AlMe2Cl adsorbed on bare Au(111), coverage 0.86 per nm², intact
functional: r2SCAN+rVV10
remark: the real surface's reconstruction is left out
adsorbate net charge from Bader analysis: 0.18 e
work function shift upon adsorption: -0.02 eV

nitrided SiO2 on Si0.75Ge0.25(110) strained to Si, Ge atom (bonded to 4 Si at 2.35 to 2.39 Å; 2.7 Å into the Si0.75Ge0.25 from the interface) in a stack
functional: PBEsol ΔSCF on HSE06 geometries
remark: atoms' shifts narrowly missed their lab check; one small model of the interface
Ge 2p binding energy shift relative to the average inside the Si0.75Ge0.25 layer: -0.06 eV
Ge 2p XPS shift (initial-state part, referenced to the average peak position inside the Si0.75Ge0.25): -0.09 eV
screening contribution to the Ge 2p binding energy shift relative to the average in the Si0.75Ge0.25 interior: 0.03 eV